Calculated properties

Experimentally, InP (phase not stated) has a band gap of 1.34 eV (direct, optical). At the hybrid DFT (HSE06) level, rock-salt InP shows a calculated band gap of 0.00 eV.
At the CAM-B3LYP level, In<sub>7</sub>Te<sub>10</sub> (R32, No. 155) shows a calculated band gap of 4.33 eV.
According to PBEsol+SOC, Mn2Cu9Sb (P4/mmm) (at 1.5 GPa) has a calculated band gap of 0.00 eV.
At the sX-LDA level, CaIn<sub>2</sub>Bi (P4/mmm, No. 123) shows a calculated band gap of 0.00 eV.
According to r²SCAN+D3(BJ), HfZr<sub>3</sub>STe<sub>7</sub> (P3m1, No. 156) (external pressure of 6 GPa) has a calculated band gap of 0.00 eV.
At the rev-vdW-DF2 level, Zr<sub>2</sub>Sn<sub>2</sub>S<sub>5</sub>Se<sub>3</sub> (P3m1, No. 156) (external pressure of 2 GPa) shows a calculated band gap of 0.41 eV.
At the DFT (PBEsol) level, Rb<sub>2</sub>LiCdF<sub>6</sub> (Fm-3m, No. 225) shows a calculated band gap of 0.00 eV.
According to DFT (PBEsol), W<sub>2</sub>Mo<sub>4</sub>AlGa (P-1, No. 2) (ordered variant in Pmmm) has a calculated band gap of 0.00 eV.
At the hybrid DFT (HSE06) level, MgAu<sub>5</sub>P (P4/mmm, No. 123) shows a calculated band gap of 0.00 eV.
According to hybrid DFT (HSE06), Mg<sub>5</sub>S<sub>3</sub>Te<sub>2</sub> (Immm, No. 71) has a calculated band gap of 0.98 eV.
According to r²SCAN+rVV10, In2Al5As4P3 (R3m) (at 0.5 GPa) has a calculated band gap of 1.05 eV.
According to HSE06@PBE, Mg3ZnO4 (Pmmm) (+2% biaxial strain in the (100) plane, other dimensions held) has a calculated band gap of 4.62 eV.
According to HSE06+D3(BJ), C<sub>3</sub>H<sub>6</sub>N<sub>10</sub>O<sub>3</sub> (P1, No. 1) (external pressure of 8 GPa) has a calculated band gap of 2.01 eV.
At the HISS level, Fe<sub>6</sub>PtPdNi<sub>2</sub> (P4mm, No. 99) ((001)-plane biaxial strain: -4.5%) shows a calculated band gap of 0.00 eV.
At the PBEsol0 level, GeSb<sub>2</sub>S<sub>4</sub> (R3m, No. 160) ((0001)-plane biaxial strain: -0.8%) shows a calculated band gap of 0.60 eV.
According to GW (G0W0@PBE), TlInB<sub>2</sub>O<sub>6</sub> (R-3, No. 148) has a calculated band gap of 3.17 eV.
In experiments on ZnS (β, F-43m), the band gap is 3.6 eV (0 K). According to DFT (PBEsol), ZnS (P42/mnm) has a calculated band gap of 2.24 eV.
According to mBEEF, C<sub>23</sub>H<sub>25</sub>NO<sub>4</sub> (P-1, No. 2) (external pressure of 1 GPa) has a calculated band gap of 2.11 eV.
According to MS0, Zr<sub>3</sub>NbAl<sub>2</sub>C<sub>2</sub> (P-6m2, No. 187) has a calculated band gap of 0.00 eV.
At the hybrid DFT (HSE06) level, a sheet of GaB3N2P2 shows a calculated band gap of 2.60 eV.
According to r²SCAN+SOC, V<sub>6</sub>Cr<sub>2</sub>Mo<sub>3</sub>In (Immm, No. 71) (external pressure of 3 GPa) has a calculated band gap of 0.00 eV.
According to TASK, AuRhGeS4 (Imma) (-2.25% biaxial strain in the (100) plane, other dimensions held) has a calculated band gap of 0.90 eV.
At the hybrid DFT (HSE06) level, PbCd4S3Se2 (C2/m) shows a calculated band gap of 1.02 eV.
According to BEEF-vdW, Hf<sub>3</sub>Co<sub>2</sub>NiSi<sub>3</sub> (P3m1, No. 156) has a calculated band gap of 0.00 eV.